Calculated properties

PBEsol predicts that the (110) surface of TbPtSb (F-43m) (4.6 Å film) has a total magnetic moment per atom of 1.98 Bohr magnetons per atom. PBEsol predicts that a neutral B vacancy (4-fold site) in IrB3 (P63/mmc) (32-atom cell, Ir-rich) has an E_form of 0.65 eV. r²SCAN+rVV10+SOC gives a sheet of TiGeTe4 (Cmc21) (1 layer) an E_vac − E_CBM of 4.15 eV. PBEsol0 gives RbNa2Au3Bi2 (R-3m) (remark: doubtful) a calculated largest energy gap near the Fermi level of 1.182 eV and a calculated highest occupied to lowest unoccupied eigenvalue gap of 1.182 eV. SG4 gives Nb incorporated on the Ti sublattice in C15 TiCo2 (1 in 8) a DOS within ~0.4 eV of EF of 1.412 states/eV per atom. WC gives SrMgPdGe2 (I-4m2) a DOS within ~0.4 eV of EF of 0.367 states/eV per atom. r2SCAN predicts that Ta4NbW(110) surface (No. 123) (9.2 Å film) (remark: doubtful) has a DOS within ~0.2 eV of EF of 1.006 states/eV per atom. r2SCAN gives FeRh4 (I4/mmm) (remark: not the ground state) a total magnetic moment per atom of 0.77 Bohr magnetons per atom. PBEsol predicts that VPt4(110) surface (No. 87) (13.0 Å film) has a WF of 5.13 eV. r²SCAN+SOC gives the (110) surface of MgSc2Hf (P4/mmm) (9.0 Å film) a WF of 3.36 eV. EV93 predicts that a sheet of Sb2S3 (P21/m) (1 layer) has an E_vac − E_CBM of 3.42 eV. SG4 predicts that AgCu3(100) surface (No. 129) (5.5 Å film) has a WF of 4.36 eV. LDA predicts that the (100) surface of ScNi2B2C (I4/mmm) (6.7 Å film) (remark: doubtful: it includes the strain energy of another functional's geometry) has an E_surf of 2.77 J m⁻². r2SCAN predicts that Ni incorporated on the Rh sublattice in La7Rh3 (No. 186) (1 in 12) has a maximum atom-resolved spin moment of 0.133 Bohr magnetons. PBEsol gives Mg2Pb4Se5I (No. 10) (close pair) a calculated highest occupied to lowest unoccupied eigenvalue gap of 0.000 eV. HSE06 gives Se incorporated on the Cl sublattice in NaO2Cl (No. 15) (1 in 6) an a of 6.610 Å, a lattice parameter b of 6.596 Å, a c lattice constant of 6.482 Å, a mean dopant–neighbour distance over the 2 closest atoms of 1.676 Å and a volume change per atom of 0.989 %. LDA gives the (11-20) surface of AlB3As4 (R3m) (8.7 Å film) an E_vac − E_CBM of 4.86 eV. r2SCAN predicts that Cd incorporated on the Ga sublattice in ScZnGaO4 (No. 74) (1 in 4) has a total spin magnetic moment of the cell of 1 Bohr magnetons and a maximum atom-resolved spin moment of 0.165 Bohr magnetons. optB88-vdW predicts that Y2IrSi2(100) surface (No. 127) (12.9 Å film) has a WF of 3.17 eV. r2SCAN predicts that ordered Cs0.5K0.5MgSb0.75As0.25 (No. 107) has a B0 of 20 GPa. PBEsol predicts that Ru6Co6CuNi3 (Fmm2) has a volumetric mass density of 10.69 g cm⁻³, a ⟨dNN⟩ of 2.492 Å, an a of 8.210 Å, a lattice parameter b of 10.24 Å, a c lattice constant of 8.868 Å and an average distance from Cu to its 12 nearest neighbors of 2.563 Å. vdW-DF3-opt2 gives Co incorporated on the Si sublattice (site 3 of 6) in GeSi3C (No. 160) (1 in 18) a DOS within ~0.4 eV of EF of 0.183 states/eV per atom. PBEsol predicts that Ti2Cr2C3N (No. 166) has a DOS within ~0.4 eV of EF of 0.528 states/eV per atom. LDA+SOC gives a two-dimensional crystal of RhTeBr (No. 156) (3 layers) (remark: doubtful) an ionization energy of 4.24 eV. r²SCAN+rVV10 gives Pd incorporated on the Cu sublattice in Hf3Cu2Al7 (No. 12) (1 in 6) a DOS within ~0.4 eV of EF of 0.303 states/eV per atom. r2SCAN gives Lu incorporated on the Hf sublattice (15-fold site) in Hf2TiPd4As4 (No. 1) (1 in 6) a substitution energy of -0.58 eV. PET-MAD-S 1.6 (machine-learned potential) predicts that Hf2TaRu (P4/mmm) has an E_form of -0.38 eV per atom. r²SCAN+SOC gives V3W3N4(110) surface (No. 99) (6.1 Å film) a calculated band gap of 0.00 eV. r²SCAN+SOC predicts that Pt2MgGa2 (Cm) (remark: doubtful: it includes the strain energy of another functional's geometry) has a mixing energy relative to Pt2Mg3 and Pt2Ga3 in the P-3m1 structure of -67.89 meV per atom. HSE06 gives ordered Mg0.2Cd0.8S(11-20) surface (No. 160) (4.1 Å film) an E_surf of 0.36 J m⁻². PBEsol+DMFT gives CaPd2Au4(101) surface (No. 139) (8.4 Å film) a largest long-lived d-shell local moment in the paramagnetic state of 0.025 Bohr magnetons, a maximum instantaneous local moment of a d shell of 0.608 Bohr magnetons and a quasiparticle mass enhancement of 1.021. optB88-vdW gives Sr2SnS3(001) surface (No. 15) (15.9 Å film) an ionization energy of 3.85 eV.